dissociation of adsorbed CoI into adsorbed Co and adsorbed I on Co/Si-terminated CoSi(100) by RPBE//rev-vdW-DF2 (remark: this method puts whole depositions too far uphill) -> reaction energy with each species adsorbed separately 0.72 eV
reaction MoCp2Cl2* → MoCpCl2* + (Cp)* on Mo(110) by RPBE//rev-vdW-DF2 (remark: this method puts whole depositions too far uphill) -> reaction energy with each species adsorbed separately -2.74 eV
CCH2CH2C* dissociation to CCH2CHC* + H* at the (211) surface of iridium by RPBE//rev-vdW-DF2 (remark: not checked against measurements) -> reaction energy with each species adsorbed separately -0.04 eV
reaction Ru(C6H6)(chd)* + O* → Ru(chd)* + cyclo[CH(O)CHCHCHCHCH]* on Ru(10-15), chd: 1,3-cyclohexadiene by r²SCAN+rVV10//rev-vdW-DF2 (remark: this method puts whole depositions too far uphill) -> reaction energy with each species adsorbed separately -0.59 eV
elementary step CH3NCH* + * → CH2NCH* + H* on TaSi2(10-12) with Si termination by optB88-vdW//rev-vdW-DF2 (remark: not checked against measurements; the surface itself rearranges) -> reaction energy with each species adsorbed separately -0.05 eV
amorphous MoO3 with 4.1 OH per nm² (a model of molybdenum's native oxide), reaction MoO2Cl2 → MoO2Cl* + Cl*, 1.46 nm² cell by r²SCAN+rVV10 (remark: not checked against measurements; one patch of a glass that a learned potential made; the product isn't quite the equation's) -> adsorbed-product state energy with respect to the isolated reactants -0.61 eV
IrH(PF3)* ⟶ Ir(PF3)* + H* at the Si-terminated (011) facet of IrSi (lattice constants b < a < c) by r²SCAN+rVV10//rev-vdW-DF2 (remark: this method puts whole depositions too far uphill) -> reaction energy with each species adsorbed separately 0.37 eV
reaction Mo((CH3)3CNH)N* + H* → MoN* + (CH3)3CNH2* on Mo/N-terminated β-Mo2N(001) by rev-vdW-DF2 (remark: this method puts whole depositions too far uphill) -> reaction energy with each species adsorbed separately 0.85 eV
CF3C(O)CC(O)CF(O)O* dissociation to CF3C(O)CC(O)CFO* + O* at the (111) surface of copper by optB88-vdW//rev-vdW-DF2 (remark: not checked against measurements) -> reaction energy with each species adsorbed separately -0.31 eV
amorphous SiO2 with 4.1 OH per nm², carrying the product of O-H* + Mo(C6H6)2 → O-Mo(C6H6)(C6H6·H)*, reaction Mo(C6H6)(C6H6·H)* + H2 → Mo(C6H6·H)(H2)* + C6H6 (with further changes of bonds, with the co-reactant's H-H bond parted), slab cell with a surface area of 1.45 nm² by rev-vdW-DF2//r²SCAN+rVV10 (remark: not checked against measurements; one patch of a glass that a learned potential made; other bonds change too; the precursor's own reaction is doubtful; the slab has a lower form) -> reaction energy from the separated reactants to the separated products 1.30 eV
elementary step Ti(CH3)Cl3* + SiCl3* → Ti(CH3)Cl2* + SiCl4* on Si-terminated C54-TiSi2(111) by optB88-vdW//rev-vdW-DF2 (remark: this method puts whole depositions too far uphill; a pose that displaces a surface atom is lower) -> reaction energy with each species adsorbed separately 1.01 eV
bare W(110), etch step CCl4(g) → CCl (on 3 W) + 3 Cl (each on 3 W) (CCl4 breaking its C-Cl bond), 1.13 nm² cell by RPBE//r²SCAN+rVV10 (remark: not checked against measurements) -> E(product) − E(separated reactants) -6.71 eV
H-covered diamond(111), reaction H* + H* → H2(g) (recombinative desorption) at two neighbouring top atoms (C-H and C-H), lateral cell size 0.88 nm² by rev-vdW-DF2//r²SCAN+rVV10 (remark: not checked against measurements; a structure isn't fully relaxed) -> reaction energy (to the adsorbed products, before desorption) 4.18 eV, gaseous product desorption energy 0.06 eV
MoF5* → MoF4* + F* on the Si-terminated (10-11) surface of hexagonal MoSi2 by r²SCAN+rVV10//rev-vdW-DF2 (remark: this method puts whole depositions too far uphill; the surface itself rearranges) -> reaction energy with each species adsorbed separately -0.36 eV
the reaction AlH(CH3)Cl* → AlH(CH3)* + Cl* on Al/Co-terminated CoAl(110) by rev-vdW-DF2 (remark: this method puts whole depositions too far uphill) -> reaction energy with each species adsorbed separately -0.33 eV
elementary step SiCl2I* + * → SiClI* + Cl* on CoSi2(111) with Si termination by r²SCAN+rVV10//rev-vdW-DF2 (remark: not checked against measurements) -> reaction energy with each species adsorbed separately -0.14 eV